DFT results

When tetragonal Ga2Te5 (I4/m) (-2.4% biaxial strain in the (001) plane) is calculated with PBEsol, the E(ε) − E(0) is 7.210 meV/atom and the average of the two in-plane principal stresses (tension taken as positive) is -1.615 GPa. When rhombohedral ZnIn2S4 (R3m) (+0.5% biaxial strain in the (0001) plane) is calculated with optB88-vdW+U, the E(ε) − E(0) is 0.338 meV/atom and the average of the two in-plane principal stresses (tension taken as positive) is 0.575 GPa. We ran rVV10 on InSbSe3 (Cmc21) (+3% uniaxial strain along [100]) and found that its E(ε) − E(0) is 4.195 meV/atom and its σ (uniaxial, tension positive) is 1.559 GPa. We ran LDA on AgBC4N4 (P-43m) (-3% uniaxial strain along [001], other dimensions held) and found that its E(ε) − E(0) is 3.109 meV/atom and its σ (uniaxial, tension positive) is -1.868 GPa. When InGaSe2Te (Cm) (-1.5% biaxial strain in the (001) plane) is calculated with optPBE-vdW, the E(ε) − E(0) is 4.011 meV/atom and the average of the two in-plane principal stresses (tension taken as positive) is -1.422 GPa. We ran revTPSS on ceria (CeO2) (Fm-3m) (-4.5% biaxial strain in the (110) plane, other dimensions held) and found that its E(ε) − E(0) is 83.58 meV/atom and its average of the two in-plane principal stresses (tension taken as positive) is -24.01 GPa. We ran SCAN on SiC (P42/mnm) (+1.6% biaxial strain in the (001) plane, other dimensions held) and found that its E(ε) − E(0) is 8.330 meV/atom and its average of the two in-plane principal stresses (tension taken as positive) is 7.895 GPa. We ran TM on hexagonal ZnMoN2 (P6_3/mmc) (+1.5% biaxial strain in the (10-10) plane, other dimensions held) and found that its E(ε) − E(0) is 7.328 meV/atom and its average of the two in-plane principal stresses (tension taken as positive) is 8.583 GPa. When YPtSb (F-43m) (-2.25% uniaxial strain along [111], other dimensions held) is calculated with PET-OMAD-S (machine-learned potential), the E(ε) − E(0) is 6.620 meV/atom and the σ (uniaxial, tension positive) is -4.127 GPa. We ran PET-OMat-S (machine-learned potential) on orthorhombic SiGe (Pmma) (+4.5% biaxial strain in the (010) plane) and found that its E(ε) − E(0) is 42.95 meV/atom and its average of the two in-plane principal stresses (tension taken as positive) is 6.460 GPa. When rhombohedral ScZnAlO4 (R3m) (-1.2% uniaxial strain along [0001]) is calculated with r2SCAN, the E(ε) − E(0) is 1.168 meV/atom and the σ (uniaxial, tension positive) is -2.730 GPa. We ran r2SCAN on monoclinic CuHg2InTe4 (Cm) (+3.6% biaxial strain in the (010) plane) and found that its E(ε) − E(0) is 19.16 meV/atom and its average of the two in-plane principal stresses (tension taken as positive) is 2.547 GPa. When cubic Co4N (Pm-3m) (+3% biaxial strain in the (111) plane, other dimensions held) is calculated with SevenNet-0 (machine-learned potential), the E(ε) − E(0) is 28.10 meV/atom and the average of the two in-plane principal stresses (tension taken as positive) is 13.29 GPa. When tetragonal IrPtSn4 (P4/mmm) (+0.8% biaxial strain in the (001) plane) is calculated with r2SCAN, the E(ε) − E(0) is 1.629 meV/atom and the average of the two in-plane principal stresses (tension taken as positive) is 1.473 GPa. We ran BLYP on rhombohedral Ir4P4Te3S (R3) (+1.5% biaxial strain in the (0001) plane) and found that its E(ε) − E(0) is 5.900 meV/atom and its average of the two in-plane principal stresses (tension taken as positive) is 3.226 GPa. When tetragonal BeHg2Zn2Se5 (I-4m2) (+2.4% uniaxial strain along [100]) is calculated with r2SCAN, the E(ε) − E(0) is 2.779 meV/atom and the σ (uniaxial, tension positive) is 1.534 GPa. We ran r2SCAN on Cu3Au-type Pd3Sn (+2.4% biaxial strain in the (001) plane) and found that its E(ε) − E(0) is 10.92 meV/atom and its average of the two in-plane principal stresses (tension taken as positive) is 4.356 GPa. We ran r2SCAN on tetragonal TaNbCo2Si2 (P-4m2) (-1.5% biaxial strain in the (001) plane) and found that its E(ε) − E(0) is 8.750 meV/atom and its average of the two in-plane principal stresses (tension taken as positive) is -6.524 GPa. We ran CHGNet 0.3.0+D3(BJ) (machine-learned potential) on orthorhombic K2Li2TiSe4 (C222) (+1.5% shear strain between [100] and [001]) and found that its E(ε) − E(0) is 0.096 meV/atom and its shearing stress is 0.080 GPa. When chalcopyrite AgAlTe2 (+0.8% uniaxial strain along [110]) is calculated with r2SCAN+SOC, the E(ε) − E(0) is 0.285 meV/atom and the σ (uniaxial, tension positive) is 0.372 GPa. When wurtzite CdSe (+0.75% uniaxial strain along [11-20]) is calculated with MS-B86bl, the E(ε) − E(0) is 0.154 meV/atom and the σ (uniaxial, tension positive) is 0.331 GPa. We ran PBEsol on hexagonal MgCN2 (P6_3/mmc) (+1.5% shear strain between [1-100] and [11-20]) and found that its E(ε) − E(0) is 0.388 meV/atom and its shearing stress is 0.768 GPa. When monoclinic Ba2LaBiO6 (C2/m) (-4.5% uniaxial strain along [010], other dimensions held) is calculated with PET-OMAD-S+D3(BJ) (machine-learned potential), the E(ε) − E(0) is 18.48 meV/atom and the σ (uniaxial, tension positive) is -8.414 GPa. When rhombohedral Ta2MoN3 (R32) (+2% uniaxial strain along [0001], other dimensions held) is calculated with PET-MAD-S 1.6 (machine-learned potential), the E(ε) − E(0) is 6.763 meV/atom and the σ (uniaxial, tension positive) is 10.00 GPa.